Relaxed structures from a DFT study of AlH3(N(CH3)3) adsorbed on Al/Sc-terminated Al3Sc(111) precovered with 2.5 (MeCp) per nm²

They can include metastable forms and reference structures, such as a clean host or a free molecule. Learned potentials proposed many of the starting structures, and made any amorphous part.

A slab (Al85C33H47NSc28), relaxed in rev-vdW-DF2 with the first 56 atoms held:
194
Lattice="15.3199 0 0 -7.66 13.2674 0 0 0 27.5" pbc="T T F"
Sc 0 0 6
Al 7.66 0 6
Al 2.736 0.948 6
Al 10.396 0.948 6
Sc 5.471 1.895 6
Al 13.131 1.895 6
Al 0.547 2.843 6
Al 8.207 2.843 6
Al 3.283 3.791 6
Sc 10.943 3.791 6
Al -1.641 4.738 6
Al 6.019 4.738 6
Sc 1.094 5.686 6
Al 8.754 5.686 6
Al -3.83 6.634 6
Al 3.83 6.634 6
Al -1.094 7.581 6
Sc 6.566 7.581 6
Al 1.641 8.529 6
Al 9.301 8.529 6
Sc -3.283 9.477 6
Al 4.377 9.477 6
Al -0.547 10.424 6
Al 7.113 10.424 6
Al -5.471 11.372 6
Sc 2.189 11.372 6
Al -2.736 12.32 6
Al 4.924 12.32 6
Al 6.019 0.316 8.364
Al 13.678 0.316 8.364
Al 1.094 1.264 8.364
Sc 8.754 1.264 8.364
Al 3.83 2.211 8.364
Al 11.49 2.211 8.364
Sc -1.094 3.159 8.364
Al 6.566 3.159 8.364
Al 1.641 4.107 8.364
Al 9.301 4.107 8.364
Sc 4.377 5.054 8.364
Al 12.037 5.054 8.364
Al -0.547 6.002 8.364
Al 7.113 6.002 8.364
Al 2.189 6.95 8.364
Sc 9.848 6.95 8.364
Al -2.736 7.897 8.364
Al 4.924 7.897 8.364
Sc 0 8.845 8.364
Al 7.66 8.845 8.364
Al -4.924 9.793 8.364
Al 2.736 9.793 8.364
Al -2.189 10.74 8.364
Sc 5.471 10.74 8.364
Al 0.547 11.688 8.364
Al 8.207 11.688 8.364
Sc -4.377 12.636 8.364
Al 3.283 12.636 8.364
Sc 12.074 0.665 10.746
Al -0.517 1.58 10.738
Sc 2.186 2.529 10.712
Sc 7.665 4.399 10.7
Al 2.768 5.351 10.725
Sc -2.178 6.372 10.713
Al 0.565 7.321 10.73
Sc 3.287 8.19 10.692
Sc 8.716 10.106 10.717
Al 3.786 11.075 10.746
Sc -1.107 12.02 10.69
Al 4.378 0.637 10.834
Al 7.111 1.562 10.843
Al 9.871 2.514 10.842
Al 4.932 3.456 10.811
Al 12.558 3.528 10.797
Al -0.038 4.394 10.765
Al 10.382 5.332 10.779
Al 5.484 6.316 10.819
Al 8.17 7.252 10.816
Al -4.397 8.211 10.833
Al -1.633 9.202 10.838
Al -3.835 11.02 10.782
Al 6.52 11.977 10.803
Al -6 12.945 10.765
Al 1.656 12.925 10.766
Al 5.979 9.163 10.868
Al 1.115 10.132 10.866
Al 13.29 2.026 12.992
Sc 1.11 5.7 13.011
Al 11.397 6.518 13.032
Al 10.325 0.762 13.091
Al 2.705 0.893 13.097
Al 8.239 2.77 13.086
Al 3.274 3.855 13.132
Al 5.977 4.723 13.098
Al -1.577 4.801 13.136
Al 3.761 6.564 13.061
Al -0.937 7.618 13.073
Al 9.224 8.462 13.08
Al 4.168 9.625 13.059
Al -5.438 11.37 13.084
Al -2.813 12.238 13.057
Al 0.122 13.178 13.117
Sc 15.295 0.001 13.205
Al 8.782 5.678 13.152
Al -0.454 10.476 13.185
Al 7.049 10.505 13.187
Al 4.731 12.238 13.151
Al 0.58 2.889 13.261
Al 1.648 8.559 13.269
Sc -3.293 9.357 13.527
Sc 5.438 1.862 13.615
Sc 6.469 7.595 13.578
Sc 11.017 3.685 13.674
Sc 2.099 11.32 14.508
H 13.882 0.244 14.764
H -6.769 12.992 15.063
H -3.604 6.638 15.385
C -3.441 7.713 15.424
H 3.799 7.718 15.447
H 10.553 1.099 15.514
H 13.091 1.929 15.536
C 4.887 7.713 15.52
C -2.171 8.354 15.536
H 5.396 9.898 15.544
C 10.869 2.132 15.62
C 12.221 2.576 15.63
H -1.204 7.855 15.571
C 5.719 8.865 15.592
C 5.616 0.519 15.715
C -4.445 8.689 15.693
H -1.857 12.716 15.661
H 3.379 0.659 15.846
C 4.346 1.158 15.814
H 7.681 1.361 15.815
C 6.609 1.528 15.807
C 5.706 6.581 15.795
H 9.811 8.495 15.785
Al 7.123 12.483 15.775
C 10.045 3.24 15.946
H -0.975 4.509 15.882
H 5.357 5.559 15.901
C 7.033 8.437 15.913
C -2.41 9.718 15.867
C 4.547 2.553 15.986
C 5.953 2.779 15.953
H 2.506 3.261 15.973
C 12.247 3.947 16.016
H 8.306 5.293 15.997
C -3.808 9.917 15.998
H -5.353 11.435 16.003
H 8.967 3.223 16.076
H 6.448 3.733 16.115
H 3.693 4.555 16.104
C 7.024 7.026 16.064
H 1.181 8.17 16.128
H 7.867 9.103 16.121
H -1.644 10.456 16.081
C 10.898 4.351 16.176
C 3.483 3.521 16.408
H -0.368 2.292 16.477
C -1.865 4.691 16.506
H 10.579 5.33 16.518
H -2.031 5.775 16.549
C 8.12 6.18 16.619
C -4.485 11.105 16.597
H 4.018 12.556 16.627
H 9.157 0.28 16.701
H 1.262 1.618 16.671
H 9.059 6.742 16.693
C 3 10.563 16.72
H 6.635 11.274 16.692
C 0.88 11.406 16.732
H -3.797 11.955 16.698
C 3.098 11.979 16.659
C 1.779 12.501 16.667
H 3.828 9.866 16.796
C 1.628 10.201 16.783
H -0.199 11.495 16.82
C 1.1 8.817 17.02
C 0.295 1.758 17.168
H 0.043 8.845 17.318
N 15.049 0.432 17.496
H 3.381 3.512 17.509
H -1.626 4.362 17.534
H 13.05 1.152 17.595
H 7.861 5.83 17.634
H -4.846 10.845 17.608
H 1.666 8.327 17.829
H -6.005 12.914 17.887
H 0.432 2.358 18.086
C 13.758 0.584 18.212
H 5.682 12.857 18.422
C -6.982 12.984 18.381
H 7.958 11.973 18.583
H 13.915 1.121 19.163
H 0.795 0.264 19.331

A slab (Al85C33H47NSc28), relaxed in rev-vdW-DF2 with the first 56 atoms held:
194
Lattice="15.3199 0 0 -7.66 13.2674 0 0 0 27.5" pbc="T T F"
Sc 0 0 6
Al 7.66 0 6
Al 2.736 0.948 6
Al 10.396 0.948 6
Sc 5.471 1.895 6
Al 13.131 1.895 6
Al 0.547 2.843 6
Al 8.207 2.843 6
Al 3.283 3.791 6
Sc 10.943 3.791 6
Al -1.641 4.738 6
Al 6.019 4.738 6
Sc 1.094 5.686 6
Al 8.754 5.686 6
Al -3.83 6.634 6
Al 3.83 6.634 6
Al -1.094 7.581 6
Sc 6.566 7.581 6
Al 1.641 8.529 6
Al 9.301 8.529 6
Sc -3.283 9.477 6
Al 4.377 9.477 6
Al -0.547 10.424 6
Al 7.113 10.424 6
Al -5.471 11.372 6
Sc 2.189 11.372 6
Al -2.736 12.32 6
Al 4.924 12.32 6
Al 6.019 0.316 8.364
Al 13.678 0.316 8.364
Al 1.094 1.264 8.364
Sc 8.754 1.264 8.364
Al 3.83 2.211 8.364
Al 11.49 2.211 8.364
Sc -1.094 3.159 8.364
Al 6.566 3.159 8.364
Al 1.641 4.107 8.364
Al 9.301 4.107 8.364
Sc 4.377 5.054 8.364
Al 12.037 5.054 8.364
Al -0.547 6.002 8.364
Al 7.113 6.002 8.364
Al 2.189 6.95 8.364
Sc 9.848 6.95 8.364
Al -2.736 7.897 8.364
Al 4.924 7.897 8.364
Sc 0 8.845 8.364
Al 7.66 8.845 8.364
Al -4.924 9.793 8.364
Al 2.736 9.793 8.364
Al -2.189 10.74 8.364
Sc 5.471 10.74 8.364
Al 0.547 11.688 8.364
Al 8.207 11.688 8.364
Sc -4.377 12.636 8.364
Al 3.283 12.636 8.364
Sc 12.008 0.633 10.728
Al 7.07 1.571 10.746
Sc 2.165 2.541 10.69
Sc 7.674 4.453 10.704
Sc -2.185 6.344 10.727
Al 8.229 7.267 10.728
Sc 3.306 8.199 10.708
Al -1.598 9.169 10.725
Al 6.027 9.199 10.748
Sc -1.101 11.988 10.685
Al 4.398 0.652 10.81
Al -0.558 1.55 10.799
Al 9.825 2.568 10.831
Al 12.552 3.488 10.8
Al -0.008 4.455 10.807
Al 10.41 5.366 10.842
Al 5.436 6.25 10.776
Al 0.565 7.262 10.804
Al -4.391 8.184 10.767
Al 1.111 10.123 10.802
Sc 8.787 10.1 10.789
Al -3.834 11.12 10.752
Al 3.82 11.052 10.819
Al 6.592 12.006 10.798
Al 1.608 12.92 10.798
Al -6.01 12.971 10.848
Al 4.942 3.449 10.87
Al 2.739 5.356 10.853
Al 10.241 0.957 13.009
Al 7.949 2.777 13.023
Al 0.469 2.868 12.986
Sc 6.57 7.577 13.033
Sc -3.262 9.52 13.05
Al 4.974 12.262 13.046
Al 7.548 0.094 13.129
Al 2.897 1.006 13.105
Al 13.13 1.953 13.103
Al -1.729 4.678 13.085
Al 8.74 5.811 13.1
Al -1.093 7.699 13.079
Al 1.599 8.564 13.055
Al 4.45 9.439 13.114
Al -0.558 10.41 13.112
Al 7.035 10.391 13.14
Al -5.342 11.449 13.129
Al 3.367 3.751 13.193
Al 3.893 6.596 13.163
Al -3.827 6.692 13.221
Al -2.722 12.391 13.224
Al 6.004 4.723 13.287
Al 9.3 8.547 13.423
Sc 1.07 5.712 13.547
Sc 15.311 0.01 13.608
Sc 2.191 11.383 13.59
Sc 10.839 3.759 13.656
Sc 5.432 1.9 14.426
H -3.177 9.647 15.09
H 8.109 3.845 15.337
H 9.374 1.48 15.402
H 9.405 8.593 15.363
C 9.851 2.444 15.542
C 9.176 3.697 15.499
H 1.756 1.663 15.65
H -0.844 4.185 15.615
C -0.039 4.909 15.636
C -0.194 6.322 15.634
H -1.141 6.863 15.63
Al -4.232 8.46 15.581
H 11.037 0.173 15.745
C 0.959 0.927 15.703
H 4.634 11.065 15.671
C 3.562 11.22 15.697
C 2.896 12.47 15.736
C -0.432 1.186 15.814
C 1.341 4.619 15.806
C 1.096 6.889 15.817
H -0.282 9.32 15.799
C 2.588 10.197 15.819
H -5.563 12.269 15.788
C -6.519 12.786 15.789
H -0.902 2.163 15.853
H 1.769 3.63 15.931
C 10.082 4.695 15.942
H 4.132 5.282 15.937
C 2.047 5.848 15.949
H 2.822 9.14 15.912
C 1.508 12.211 15.905
C 11.172 2.687 16.001
H 1.305 7.942 15.953
H 6.394 10.308 16.015
C 1.309 10.81 15.979
C 7.533 12.17 15.973
H 0.723 12.949 16.045
C 6.562 13.21 15.956
H 9.836 5.741 16.1
H -3.778 7.036 16.127
H 8.14 10.101 16.106
H 5.5 13.079 16.145
H 11.933 1.941 16.221
H 3.852 7.009 16.22
C 11.307 4.068 16.292
H -1.641 12.766 16.331
H 3.494 0.425 16.394
H 6.326 4.91 16.416
C 3.457 6.001 16.421
C 0.039 10.162 16.432
C 7.313 10.756 16.418
H -0.785 10.889 16.428
C 5.723 0.536 16.464
C 4.394 1.022 16.486
C 6.591 1.644 16.653
H 7.674 1.611 16.747
C 4.447 2.428 16.683
H -2.488 5.555 16.742
C 5.808 2.818 16.811
H 3.593 3.089 16.805
H -3.679 11.164 17.045
C 12.394 4.638 17.148
C 6.321 4.167 17.233
H -2.127 3.903 17.318
H -5.419 10.921 17.391
H 3.509 5.832 17.512
H 0.158 9.786 17.464
H 7.237 10.72 17.52
H 7.349 4.086 17.61
N -4.22 9.194 17.589
H -2.114 9.335 17.558
C -4.402 10.656 17.699
H 9.061 8.75 17.946
H 5.695 4.577 18.04
H 11.976 4.891 18.137
H -2.752 7.745 18.067
C -2.894 8.831 18.139
H 10.197 7.405 18.253
C 10.046 8.489 18.352
H -4.247 10.992 18.74
H -2.821 9.147 19.195
H 10.091 8.769 19.419

A slab (Al85C33H47NSc28), relaxed in rev-vdW-DF2 with the first 56 atoms held:
194
Lattice="15.3199 0 0 -7.66 13.2674 0 0 0 27.5" pbc="T T F"
Sc 0 0 6
Al 7.66 0 6
Al 2.736 0.948 6
Al 10.396 0.948 6
Sc 5.471 1.895 6
Al 13.131 1.895 6
Al 0.547 2.843 6
Al 8.207 2.843 6
Al 3.283 3.791 6
Sc 10.943 3.791 6
Al -1.641 4.738 6
Al 6.019 4.738 6
Sc 1.094 5.686 6
Al 8.754 5.686 6
Al -3.83 6.634 6
Al 3.83 6.634 6
Al -1.094 7.581 6
Sc 6.566 7.581 6
Al 1.641 8.529 6
Al 9.301 8.529 6
Sc -3.283 9.477 6
Al 4.377 9.477 6
Al -0.547 10.424 6
Al 7.113 10.424 6
Al -5.471 11.372 6
Sc 2.189 11.372 6
Al -2.736 12.32 6
Al 4.924 12.32 6
Al 6.019 0.316 8.364
Al 13.678 0.316 8.364
Al 1.094 1.264 8.364
Sc 8.754 1.264 8.364
Al 3.83 2.211 8.364
Al 11.49 2.211 8.364
Sc -1.094 3.159 8.364
Al 6.566 3.159 8.364
Al 1.641 4.107 8.364
Al 9.301 4.107 8.364
Sc 4.377 5.054 8.364
Al 12.037 5.054 8.364
Al -0.547 6.002 8.364
Al 7.113 6.002 8.364
Al 2.189 6.95 8.364
Sc 9.848 6.95 8.364
Al -2.736 7.897 8.364
Al 4.924 7.897 8.364
Sc 0 8.845 8.364
Al 7.66 8.845 8.364
Al -4.924 9.793 8.364
Al 2.736 9.793 8.364
Al -2.189 10.74 8.364
Sc 5.471 10.74 8.364
Al 0.547 11.688 8.364
Al 8.207 11.688 8.364
Sc -4.377 12.636 8.364
Al 3.283 12.636 8.364
Sc 12.051 0.63 10.722
Sc 2.215 2.503 10.715
Sc 7.685 4.434 10.726
Sc -2.178 6.32 10.718
Al 5.446 6.284 10.739
Al 8.25 7.279 10.728
Sc 3.25 8.217 10.734
Al 5.987 9.191 10.736
Al 1.064 10.126 10.711
Sc 8.735 10.1 10.679
Al 3.84 11.048 10.721
Sc -1.076 12.014 10.734
Al 7.099 1.586 10.82
Al 9.865 2.542 10.843
Al 4.94 3.462 10.826
Al 12.575 3.499 10.8
Al 0.031 4.434 10.829
Al 2.721 5.38 10.786
Al 10.423 5.39 10.847
Al -4.369 8.26 10.768
Al -1.684 9.187 10.78
Al -3.826 11.023 10.796
Al 6.574 12.009 10.819
Al -6.047 12.911 10.795
Al 1.625 13.019 10.781
Al 4.394 0.6 10.855
Al -0.528 1.584 10.854
Al 0.517 7.277 10.857
Al 2.647 0.803 13.048
Sc 6.564 7.592 13.004
Al 1.542 8.697 13.026
Al 13.123 2.015 13.072
Al 8.191 2.77 13.122
Al 0.56 2.873 13.14
Al 3.289 3.887 13.066
Al -1.569 4.707 13.085
Al 6.025 4.783 13.149
Al 8.73 5.835 13.084
Al 3.937 6.607 13.096
Al -3.838 6.882 13.081
Al -1.271 7.788 13.142
Al 7.059 10.343 13.082
Al -5.425 11.318 13.134
Sc 2.189 11.395 13.057
Al -2.798 12.126 13.106
Al 4.849 12.213 13.081
Al 7.745 0.018 13.194
Al 10.405 0.966 13.186
Al 9.301 8.552 13.215
Al 4.374 9.468 13.211
Al -0.577 10.448 13.494
Sc 5.38 1.887 13.567
Sc 10.908 3.905 13.601
Sc 1.125 5.799 13.572
Sc 7.527 13.186 13.605
Sc -3.419 9.516 14.502
H 2.419 11.403 15.067
H 2.979 7.731 15.435
H 0.342 8.377 15.394
H 3.154 0.511 15.525
H 9.297 6.048 15.515
C 2.144 7.037 15.526
C 0.76 7.375 15.478
H -0.338 10.542 15.495
C 4.048 1.13 15.561
C 9.982 5.202 15.564
C 11.404 5.287 15.638
H -3.332 6.205 15.593
H 4.818 12.849 15.596
C 5.902 12.967 15.633
C 5.38 0.669 15.745
C 14.263 0.938 15.684
H 13.802 1.92 15.667
C 4.062 2.55 15.663
H 3.175 3.178 15.676
Al 0.905 11.66 15.702
C 9.621 3.85 15.808
C 0.019 6.201 15.795
H -1.957 12.901 15.81
C 0.313 0.648 15.919
H 8.609 3.467 15.905
H 5.315 5.147 15.876
C 2.24 5.674 15.913
H -1.059 6.144 15.914
H 5.454 10.247 15.875
C 6.823 11.912 15.894
C 6.2 1.806 15.977
C 5.393 2.973 15.953
C 11.899 3.994 15.951
H 7.147 9.757 16.04
C -7.216 12.506 16.026
H 10.197 1.024 16.09
H 1.111 1.367 16.064
C 10.8 3.104 16.073
H -0.123 3.288 16.145
C 0.935 5.163 16.108
H 3.167 5.152 16.122
H 9.217 9.881 16.052
H 7.259 1.761 16.218
H 12.939 3.755 16.161
C -5.057 9.8 16.33
C 6.42 10.533 16.318
H -4.298 11.915 16.268
H -6.31 11.981 16.299
C 5.79 4.332 16.444
H 6.875 4.493 16.389
C -4.119 10.86 16.44
H 0.39 13.001 16.41
H 11.832 1.334 16.742
C 10.815 1.734 16.663
H 10.476 7.611 16.717
C -4.388 8.596 16.659
H 3.14 9.735 16.735
C 0.566 3.874 16.763
C -2.878 10.302 16.831
H 1.45 3.26 16.977
C -3.042 8.901 16.995
H -1.967 10.863 17.018
H -1.046 8.112 17.347
H 1.664 8.87 17.251
H 6.312 10.511 17.419
H 3.419 12.093 17.362
H 5.494 4.445 17.503
H -2.356 6.925 17.543
C 2.367 9.666 17.514
N 1.651 10.955 17.6
H 10.397 1.779 17.685
H 0.063 4.069 17.727
C -2.083 7.98 17.684
C 2.594 11.988 18.08
H -0.15 10.047 18.233
H 2.067 12.944 18.17
H 2.842 9.423 18.482
C 0.53 10.844 18.557
H -0.017 11.796 18.585
H -2.105 8.171 18.771
H 3.006 11.698 19.063
H 0.908 10.607 19.567

A slab (Al85C33H47NSc28), relaxed in rev-vdW-DF2 with the first 56 atoms held:
194
Lattice="15.3199 0 0 -7.66 13.2674 0 0 0 27.5" pbc="T T F"
Sc 0 0 6
Al 7.66 0 6
Al 2.736 0.948 6
Al 10.396 0.948 6
Sc 5.471 1.895 6
Al 13.131 1.895 6
Al 0.547 2.843 6
Al 8.207 2.843 6
Al 3.283 3.791 6
Sc 10.943 3.791 6
Al -1.641 4.738 6
Al 6.019 4.738 6
Sc 1.094 5.686 6
Al 8.754 5.686 6
Al -3.83 6.634 6
Al 3.83 6.634 6
Al -1.094 7.581 6
Sc 6.566 7.581 6
Al 1.641 8.529 6
Al 9.301 8.529 6
Sc -3.283 9.477 6
Al 4.377 9.477 6
Al -0.547 10.424 6
Al 7.113 10.424 6
Al -5.471 11.372 6
Sc 2.189 11.372 6
Al -2.736 12.32 6
Al 4.924 12.32 6
Al 6.019 0.316 8.364
Al 13.678 0.316 8.364
Al 1.094 1.264 8.364
Sc 8.754 1.264 8.364
Al 3.83 2.211 8.364
Al 11.49 2.211 8.364
Sc -1.094 3.159 8.364
Al 6.566 3.159 8.364
Al 1.641 4.107 8.364
Al 9.301 4.107 8.364
Sc 4.377 5.054 8.364
Al 12.037 5.054 8.364
Al -0.547 6.002 8.364
Al 7.113 6.002 8.364
Al 2.189 6.95 8.364
Sc 9.848 6.95 8.364
Al -2.736 7.897 8.364
Al 4.924 7.897 8.364
Sc 0 8.845 8.364
Al 7.66 8.845 8.364
Al -4.924 9.793 8.364
Al 2.736 9.793 8.364
Al -2.189 10.74 8.364
Sc 5.471 10.74 8.364
Al 0.547 11.688 8.364
Al 8.207 11.688 8.364
Sc -4.377 12.636 8.364
Al 3.283 12.636 8.364
Sc 12.046 0.64 10.707
Sc 2.209 2.507 10.724
Sc 7.689 4.445 10.722
Sc -2.178 6.309 10.716
Al 8.244 7.295 10.73
Sc 3.26 8.211 10.726
Al 5.988 9.204 10.736
Sc 8.724 10.117 10.686
Sc -1.08 12.015 10.699
Al 4.402 0.612 10.843
Al -0.538 1.577 10.83
Al 7.101 1.603 10.803
Al 9.861 2.535 10.836
Al 4.944 3.466 10.833
Al 12.551 3.503 10.78
Al -0.007 4.405 10.756
Al 2.771 5.364 10.765
Al 5.441 6.29 10.764
Al 0.511 7.296 10.767
Al -4.373 8.274 10.758
Al -1.694 9.148 10.795
Al -3.839 11.037 10.803
Al 3.798 11.049 10.785
Al 6.558 12.018 10.816
Al -6.029 12.922 10.812
Al 1.668 12.938 10.824
Al 10.42 5.412 10.855
Al 1.071 10.11 10.858
Al 7.706 0.07 13.023
Al 2.733 0.817 13.045
Al -3.783 6.947 13.047
Sc 6.567 7.615 13.019
Al 10.382 0.969 13.149
Al 13.096 2.023 13.053
Al 8.228 2.803 13.102
Al 0.56 2.906 13.108
Al 3.298 3.876 13.143
Al -1.533 4.729 13.148
Sc 1.115 5.689 13.112
Al 8.726 5.859 13.09
Al 1.541 8.454 13.11
Al 4.441 9.488 13.117
Al -0.76 10.322 13.091
Al 7.066 10.402 13.093
Al -2.8 12.147 13.116
Al 4.85 12.235 13.066
Al 6.014 4.816 13.162
Al 9.325 8.589 13.237
Al -5.408 11.315 13.175
Al 3.854 6.644 13.251
Al -1.123 7.604 13.322
Sc 15.251 0.034 13.525
Sc 5.444 1.898 13.602
Sc 10.912 3.927 13.551
Sc 2.116 11.296 13.608
Sc -3.351 9.508 14.548
H 1.422 5.65 15.099
H -2.864 6.007 15.445
H 9.786 6.395 15.385
C 14.078 0.994 15.544
H 13.248 1.695 15.541
C 11.694 5.233 15.515
C 10.285 5.433 15.463
H -0.459 11.01 15.534
C 0.625 11.039 15.609
C 4.572 0.823 15.7
C 0.138 1.316 15.69
H 1.151 8.862 15.673
C 1.484 9.901 15.677
H 5.363 12.289 15.708
C 6.291 12.85 15.658
H -3.752 13.232 15.658
C 5.987 0.764 15.763
C 4.189 2.189 15.806
H 0.539 2.325 15.77
C 9.662 4.196 15.791
H 8.686 10.436 15.79
C 1.412 12.192 15.84
H -1.073 13.129 15.781
C 0.846 0.101 15.891
H 10.618 1.096 15.904
C 6.471 2.09 15.926
H 3.164 2.552 15.851
C 11.923 3.884 15.894
H 8.592 4.057 15.919
H 4.632 5.02 15.939
H 3.965 8.524 15.892
C 7.576 12.291 15.886
H 1.05 13.211 15.919
C 5.365 2.978 15.981
C 2.801 10.352 15.969
C 2.751 11.769 16.04
H 1.906 0.019 16.116
H 7.51 2.364 16.081
C 10.676 3.245 16.087
H 12.901 3.483 16.138
Al 0.078 5.635 16.06
H 6.958 10.242 16.107
H 6.381 4.881 16.18
H 4.917 9.987 16.199
C 7.828 10.883 16.311
H 3.576 12.412 16.331
H -0.603 4.239 16.449
C 5.414 4.41 16.418
H -0.666 7.008 16.403
H 8.935 8.294 16.383
C 3.953 9.5 16.401
H -1.039 9.205 16.647
C -2.751 10.661 16.647
H -2.272 11.634 16.616
C 10.492 1.879 16.666
C -2.106 9.4 16.678
C -4.15 10.439 16.744
C -3.11 8.409 16.807
H -4.903 11.219 16.8
H 2.842 6.7 16.877
H -2.932 7.345 16.923
C -4.38 9.038 16.869
H 2.657 4.294 17.012
H 9.492 1.76 17.108
C 9.658 8.334 17.215
H 8.03 10.841 17.395
H 11.234 1.693 17.458
H 5.276 4.474 17.513
H 9.869 7.301 17.522
H 3.9 9.317 17.49
H 1.635 7.73 17.704
N 1.262 5.654 17.804
C 2.203 6.792 17.766
H 1.308 3.545 17.919
C 2.014 4.386 17.895
H 9.157 8.837 18.056
H 2.835 6.807 18.672
H 2.643 4.368 18.803
H -0.205 6.727 18.88
H -0.359 4.948 18.956
C 0.352 5.785 18.962
H 0.926 5.774 19.906

A slab (Al85C33H47NSc28), relaxed in rev-vdW-DF2 with the first 56 atoms held:
194
Lattice="15.3199 0 0 -7.66 13.2674 0 0 0 27.5" pbc="T T F"
Sc 0 0 6
Al 7.66 0 6
Al 2.736 0.948 6
Al 10.396 0.948 6
Sc 5.471 1.895 6
Al 13.131 1.895 6
Al 0.547 2.843 6
Al 8.207 2.843 6
Al 3.283 3.791 6
Sc 10.943 3.791 6
Al -1.641 4.738 6
Al 6.019 4.738 6
Sc 1.094 5.686 6
Al 8.754 5.686 6
Al -3.83 6.634 6
Al 3.83 6.634 6
Al -1.094 7.581 6
Sc 6.566 7.581 6
Al 1.641 8.529 6
Al 9.301 8.529 6
Sc -3.283 9.477 6
Al 4.377 9.477 6
Al -0.547 10.424 6
Al 7.113 10.424 6
Al -5.471 11.372 6
Sc 2.189 11.372 6
Al -2.736 12.32 6
Al 4.924 12.32 6
Al 6.019 0.316 8.364
Al 13.678 0.316 8.364
Al 1.094 1.264 8.364
Sc 8.754 1.264 8.364
Al 3.83 2.211 8.364
Al 11.49 2.211 8.364
Sc -1.094 3.159 8.364
Al 6.566 3.159 8.364
Al 1.641 4.107 8.364
Al 9.301 4.107 8.364
Sc 4.377 5.054 8.364
Al 12.037 5.054 8.364
Al -0.547 6.002 8.364
Al 7.113 6.002 8.364
Al 2.189 6.95 8.364
Sc 9.848 6.95 8.364
Al -2.736 7.897 8.364
Al 4.924 7.897 8.364
Sc 0 8.845 8.364
Al 7.66 8.845 8.364
Al -4.924 9.793 8.364
Al 2.736 9.793 8.364
Al -2.189 10.74 8.364
Sc 5.471 10.74 8.364
Al 0.547 11.688 8.364
Al 8.207 11.688 8.364
Sc -4.377 12.636 8.364
Al 3.283 12.636 8.364
Sc 12.04 0.628 10.714
Sc 2.191 2.527 10.713
Sc 7.667 4.429 10.724
Sc -2.18 6.324 10.695
Al 8.234 7.262 10.73
Sc 3.287 8.224 10.716
Sc 8.755 10.099 10.699
Sc -1.087 12.014 10.702
Al 4.388 0.637 10.822
Al -0.55 1.573 10.832
Al 7.095 1.585 10.804
Al 9.854 2.531 10.844
Al 4.937 3.466 10.828
Al 12.568 3.487 10.807
Al 0.011 4.45 10.827
Al 10.404 5.35 10.803
Al 2.727 5.388 10.826
Al 5.435 6.278 10.774
Al 0.557 7.264 10.837
Al -4.361 8.23 10.811
Al -1.655 9.176 10.825
Al 6.005 9.204 10.758
Al 1.057 10.073 10.765
Al -3.829 11.032 10.791
Al 3.866 11.049 10.751
Al 6.574 12.011 10.837
Al -6.055 12.942 10.779
Al 1.629 12.999 10.755
Al 2.686 0.862 13.025
Al 11.439 6.64 13.025
Sc 2.183 11.37 13.036
Al -2.806 12.253 13.036
Al 13.105 1.994 13.081
Al 8.153 2.754 13.092
Al 0.492 2.895 13.07
Al 3.318 3.867 13.088
Al -1.651 4.705 13.107
Al 8.731 5.791 13.101
Sc 6.557 7.591 13.052
Al -1.075 7.657 13.103
Al 9.237 8.475 13.097
Al 1.61 8.605 13.148
Al -5.476 11.426 13.073
Al 4.864 12.244 13.147
Al 0.068 13.263 13.145
Al 10.368 0.902 13.161
Al 6.009 4.776 13.19
Al 3.896 6.626 13.161
Al 4.382 9.492 13.24
Al -0.523 10.43 13.189
Al 7.07 10.385 13.161
Sc 5.404 1.864 13.627
Sc 15.249 0.005 13.674
Sc 10.848 3.794 13.674
Sc 1.106 5.738 13.72
Sc -3.321 9.464 13.722
H 3.421 0.193 15.547
C 4.258 0.881 15.635
C 5.63 0.522 15.717
H -0.866 2.33 15.727
H 8.296 3.465 15.74
C 9.929 4.968 15.699
H 9.347 5.889 15.685
H 10.454 7.472 15.691
H -5.742 9.986 15.717
H -1.619 12.783 15.685
H 12.791 0.2 15.814
C 13.878 0.166 15.814
C -0.568 1.286 15.774
C 4.164 2.284 15.832
C 9.361 3.668 15.752
C -4.233 8.348 15.766
C -4.698 9.688 15.791
C 0.758 0.803 15.901
H 9.484 0.75 15.864
H 3.242 2.853 15.918
C 1.064 4.583 15.938
C 11.331 4.833 15.896
H 5.496 4.977 15.924
C -0.048 5.467 15.924
H 5.483 10.708 15.925
H 1.654 1.409 15.98
C 6.366 1.706 15.996
C 10.39 2.726 16.038
H 1.014 3.5 16.002
H -1.094 5.174 15.962
C 2.245 5.37 15.975
H 12.046 5.646 15.98
C 1.879 6.743 16.011
C 0.459 6.795 15.95
H -0.122 7.709 16.017
H 3.799 7.753 15.955
C -2.83 8.368 15.983
H 2.398 8.847 16.029
H -0.269 10.034 15.955
C -3.576 10.527 16.049
C 6.994 12.255 16.014
C -6.964 12.657 16.036
C 5.466 2.799 16.092
C 11.608 3.453 16.096
H 3.263 5.006 16.072
H -2.194 7.494 16.095
H 7.43 1.733 16.21
C -2.421 9.716 16.192
H 7.126 10.091 16.193
H -3.604 11.6 16.212
H -6.116 12.004 16.229
H 12.575 3.028 16.352
C 2.788 7.877 16.375
C 6.443 10.924 16.419
C 10.162 1.324 16.516
H 11.1 0.762 16.597
C 5.765 4.167 16.625
H 8.016 7.677 16.636
C -1.078 10.158 16.696
H 6.824 4.291 16.878
H -1.094 11.217 16.989
H 9.71 1.35 17.524
H 2.897 7.929 17.472
H 6.256 10.912 17.507
H 5.197 4.338 17.556
H -0.795 9.574 17.588
Al 7.448 7.353 18.116
H 9.276 9.853 18.075
H 10.506 7.811 18.159
H 6.103 8.134 18.538
H 7.612 5.836 18.625
C 8.916 9.699 19.099
C 10.153 7.614 19.179
H 7.923 10.153 19.211
H 10.064 6.531 19.331
N 8.822 8.244 19.369
H -5.7 10.175 19.804
H -4.443 8.033 19.899
C 8.363 8.025 20.761
H 8.286 6.947 20.949
H 7.375 8.483 20.892
H 9.077 8.475 21.472
